When monoclinic (P21/c) Hf0.5Zr0.5O2 with La on 6.25% of the cation sites and compensating vacancies on 1.56% of the O sites (clamped to the polar phase's (001) plane at +1% biaxial strain, in its own lowest orientation, one quasi-random Hf15Zr15La2O63 cell) is calculated with r²SCAN+rVV10 (remark: not checked against measurements), the shortest edge of the pseudocubic cell is 5.117 Å, the middle edge of the pseudocubic cell is 5.238 Å and the longest edge of the pseudocubic cell is 5.334 Å.
When oxygen-deficient antipolar Pbca Hf0.5Zr0.5O2 with cation fractions of 6.25% La and 3.12% Ge compensated by vacancies at 1.56% of the oxygen positions (fully relaxed Zr15Hf14La2GeO63 supercell, one special quasi-random structure) is calculated with r²SCAN+rVV10 (remark: not checked against measurements), the shortest edge of the pseudocubic cell is 5.040 Å, the middle edge of the pseudocubic cell is 5.101 Å and the longest edge of the pseudocubic cell is 5.249 Å.
When Mg-doped monoclinic ZrO2 (P21/c) with Mg on 3.12% of cation sites and charge-compensating vacancies on 1.56% of O sites (epitaxial constraint: polar phase (111), biaxial strain +1%, orientation of lowest energy for this phase, 1 SQS, Zr31MgO63) is calculated with r²SCAN+rVV10 (remark: not checked against measurements; the monoclinic phase is strongly distorted), the shortest edge of the pseudocubic cell is 4.958 Å, the middle edge of the pseudocubic cell is 5.111 Å and the longest edge of the pseudocubic cell is 5.302 Å.
We ran LDA on Ce-doped m-HfO2 (P21/c), 12.5 cat% Ce (epitaxial constraint: polar phase (001), biaxial strain +2%, orientation of lowest energy for this phase, 1 SQS, Hf28Ce4O64) (remark: not checked against measurements) and found that its shortest edge of the pseudocubic cell is 5.131 Å, its middle edge of the pseudocubic cell is 5.133 Å and its longest edge of the pseudocubic cell is 5.322 Å.
We ran PBEsol on antipolar orthorhombic (Pbca) Hf0.5Zr0.5O2 with Sc on 12.5% of the cation sites and compensating vacancies on 3.12% of the O sites (stress-free, one quasi-random Hf14Zr14Sc4O62 cell) (remark: not checked against measurements) and found that its shortest edge of the pseudocubic cell is 5.018 Å, its middle edge of the pseudocubic cell is 5.085 Å and its longest edge of the pseudocubic cell is 5.194 Å.
We ran LDA on Bi-doped monoclinic HfO2 (P21/c) with Bi on 12.5% of cation sites and charge-compensating vacancies on 3.12% of O sites (fully relaxed Hf28Bi4O62 supercell, one special quasi-random structure) (remark: not checked against measurements) and found that its shortest edge of the pseudocubic cell is 5.136 Å, its middle edge of the pseudocubic cell is 5.148 Å and its longest edge of the pseudocubic cell is 5.332 Å.
When non-polar orthorhombic (Pbcn) HfO2 with In on 12.5% of the cation sites and Ta on 12.5% of the cation sites (stress-free, one quasi-random Hf24In4Ta4O64 cell) is calculated with LDA (remark: not checked against measurements), the shortest edge of the pseudocubic cell is 4.862 Å, the middle edge of the pseudocubic cell is 5.148 Å and the longest edge of the pseudocubic cell is 5.660 Å.
When monoclinic HfO2 (P21/c) alloyed with Gd and Nb at 6.25% and 6.25% of the metal sites, respectively (fully relaxed Hf28Gd2Nb2O64 supercell, one special quasi-random structure) is calculated with r²SCAN+rVV10 (remark: not checked against measurements), the shortest edge of the pseudocubic cell is 5.103 Å, the middle edge of the pseudocubic cell is 5.204 Å and the longest edge of the pseudocubic cell is 5.267 Å.
We ran r2SCAN on tetragonal (P42/nmc) Hf0.5Zr0.5O2 with La on 12.5% of the cation sites, Ce on 6.25% of the cation sites and compensating vacancies on 3.12% of the O sites (stress-free, one quasi-random Hf13Zr13La4Ce2O62 cell) (remark: not checked against measurements; the tetragonal cell is distorted, and is tetragonal only on average) and found that its shortest edge of the pseudocubic cell is 5.190 Å, its middle edge of the pseudocubic cell is 5.194 Å and its longest edge of the pseudocubic cell is 5.235 Å.
We ran LDA on monoclinic (P21/c) ZrO2 with Al on 6.25% of the cation sites, Gd on 6.25% of the cation sites and compensating vacancies on 3.12% of the O sites (stress-free, one quasi-random Zr28Al2Gd2O62 cell) (remark: not checked against measurements) and found that its shortest edge of the pseudocubic cell is 5.085 Å, its middle edge of the pseudocubic cell is 5.166 Å and its longest edge of the pseudocubic cell is 5.245 Å.
We ran r²SCAN+rVV10 on monoclinic Hf0.75Zr0.25O2 (P21/c) with uncompensated O vacancies on 3.12% of O sites (fully relaxed Hf24Zr8O62 supercell, one special quasi-random structure) (remark: not checked against measurements) and found that its shortest edge of the pseudocubic cell is 5.091 Å, its middle edge of the pseudocubic cell is 5.199 Å and its longest edge of the pseudocubic cell is 5.245 Å.
We ran LDA on Si-substituted HfO2 with the tetragonal P42/nmc structure and an Si cation fraction of 6.25% (epitaxial constraint: polar phase (001), biaxial strain +3%, orientation of lowest energy for this phase, 1 SQS, Hf30Si2O64) (remark: not checked against measurements; the tetragonal cell is distorted, and is tetragonal only on average) and found that its shortest edge of the pseudocubic cell is 4.934 Å, its middle edge of the pseudocubic cell is 5.097 Å and its longest edge of the pseudocubic cell is 5.363 Å.
When tetragonal (P42/nmc) ZrO2 with Mg on 3.12% of the cation sites and Nb on 6.25% of the cation sites (stress-free, one quasi-random Zr29Nb2MgO64 cell) is calculated with r²SCAN+rVV10 (remark: not checked against measurements), the shortest edge of the pseudocubic cell is 5.072 Å, the middle edge of the pseudocubic cell is 5.072 Å and the longest edge of the pseudocubic cell is 5.201 Å.
When the tetragonal polymorph of ZrO2 (P42/nmc) with 12.5% of its cation sites taken by Lu and 12.5% by Ta (fully relaxed Zr24Lu4Ta4O64 supercell, one special quasi-random structure) is calculated with HSE06 (remark: not checked against measurements), the shortest edge of the pseudocubic cell is 5.090 Å, the middle edge of the pseudocubic cell is 5.105 Å and the longest edge of the pseudocubic cell is 5.196 Å.
When Sm-doped tetragonal (P42/nmc) HfO2 with Sm on 12.5% of cation sites and compensating vacancies on 3.12% of O sites (fully relaxed Hf28Sm4O62 supercell, one special quasi-random structure) is calculated with PBEsol (remark: not checked against measurements; the tetragonal cell is distorted, and is tetragonal only on average; nearer to cubic than to tetragonal), the shortest edge of the pseudocubic cell is 5.110 Å, the middle edge of the pseudocubic cell is 5.128 Å and the longest edge of the pseudocubic cell is 5.128 Å.
We ran PBEsol on oxygen-deficient antipolar Pbca ZrO2 with cation fractions of 3.12% Al and 3.12% Ga compensated by vacancies at 1.56% of the oxygen positions (fully relaxed Zr30AlGaO63 supercell, one special quasi-random structure) (remark: not checked against measurements) and found that its shortest edge of the pseudocubic cell is 5.010 Å, its middle edge of the pseudocubic cell is 5.067 Å and its longest edge of the pseudocubic cell is 5.224 Å.